According to r²SCAN, AlGa2Ni5 (Cmmm) has a width of the hyperbolic region of 0.00 eV and an average interband contribution to Im(ε) in the 800–2500 nm range of 47.

At the r2SCAN+rVV10 level, Sn2PTe (R-3m) shows a width of the hyperbolic region of 0.02 eV and an average interband contribution to Im(ε) in the 800–2500 nm range of 16.

At the r²SCAN level, GaSrGe (P-6m2) shows a width of the hyperbolic region of 0.10 eV and an average interband contribution to Im(ε) in the 800–2500 nm range of 11.

According to r²SCAN, AlPt3Y2 (P63/mmc) has a width of the hyperbolic region of 0.00 eV and an average interband contribution to Im(ε) in the 800–2500 nm range of 33.

At the r²SCAN level, Ga6PtSr (P4/mmm) shows a width of the hyperbolic region of 0.00 eV and an average interband contribution to Im(ε) in the 800–2500 nm range of 37.

According to r²SCAN, In5Zn2Sr (Immm) has a width of the hyperbolic region of 0.00 eV and an average interband contribution to Im(ε) in the 800–2500 nm range of 75.

According to r²SCAN, PdNb2Zr2 (I4/mmm) has a width of the hyperbolic region of 0.00 eV and an average interband contribution to Im(ε) in the 800–2500 nm range of 51.

According to r²SCAN, In2Au4Sr3 (C2/m) has a width of the hyperbolic region of 0.00 eV and an average interband contribution to Im(ε) in the 800–2500 nm range of 33.

According to r²SCAN, SnNi2Lu6 (Immm) has a width of the hyperbolic region of 0.00 eV and an average interband contribution to Im(ε) in the 800–2500 nm range of 41.

According to r²SCAN, In3Ni5Ge2 (Cmcm) has a width of the hyperbolic region of 0.00 eV and an average interband contribution to Im(ε) in the 800–2500 nm range of 30.

According to r²SCAN, Al2ZnLa3 (P4/mmm) has a width of the hyperbolic region of 0.00 eV and an average interband contribution to Im(ε) in the 800–2500 nm range of 33.

At the r²SCAN level, In7Au4Mg3 (C2/m) shows a width of the hyperbolic region of 0.00 eV and an average interband contribution to Im(ε) in the 800–2500 nm range of 70.

According to r2SCAN+rVV10, YInBi2 (P4/mmm) has a width of the hyperbolic region of 0.00 eV and an average interband contribution to Im(ε) in the 800–2500 nm range of 43.

At the r2SCAN+rVV10 level, PtBi5 (Cm) shows a width of the hyperbolic region of 0.00 eV and an average interband contribution to Im(ε) in the 800–2500 nm range of 67.

At the r2SCAN+rVV10 level, Y4Bi2AsTe (P2/m) shows a width of the hyperbolic region of 0.00 eV and an average interband contribution to Im(ε) in the 800–2500 nm range of 3.8.

At the r²SCAN level, Sn2Mg2La (P4/mmm) shows a width of the hyperbolic region of 0.00 eV and an average interband contribution to Im(ε) in the 800–2500 nm range of 28.

According to r²SCAN, Pd4AuB (C2/c) has a width of the hyperbolic region of 0.00 eV and an average interband contribution to Im(ε) in the 800–2500 nm range of 35.

According to r²SCAN, Cu6Hf2Mg (P6/mmm) has a width of the hyperbolic region of 0.00 eV and an average interband contribution to Im(ε) in the 800–2500 nm range of 54.

At the r²SCAN level, Zn2Cu3Ba (P6/mmm) shows a width of the hyperbolic region of 0.00 eV and an average interband contribution to Im(ε) in the 800–2500 nm range of 33.

According to r²SCAN, PdTiZr2 (P4/mmm) has a width of the hyperbolic region of 0.00 eV and an average interband contribution to Im(ε) in the 800–2500 nm range of 48.

According to r²SCAN, Zn5IrLa2 (Cmcm) has a width of the hyperbolic region of 0.00 eV and an average interband contribution to Im(ε) in the 800–2500 nm range of 58.

At the r²SCAN level, IrNiBaGe2 (I-4m2) shows a width of the hyperbolic region of 0.00 eV and an average interband contribution to Im(ε) in the 800–2500 nm range of 25.

According to r²SCAN, Y3Mg7 (C2/m) has a width of the hyperbolic region of 0.00 eV and an average interband contribution to Im(ε) in the 800–2500 nm range of 37.

At the r²SCAN level, InPd4Sr2Si3 (P-4m2) shows a width of the hyperbolic region of 0.00 eV and an average interband contribution to Im(ε) in the 800–2500 nm range of 38.